Computed values

When cubic HfO₂ (space group Fm3̄m) is calculated with PBE, the energy relative to the P21/c structure is 90.42 meV/atom.

When InGa2BN4 (space group Cm) is calculated with LAK, the hole mass (harmonic mean over directions) is 0.523 m_e.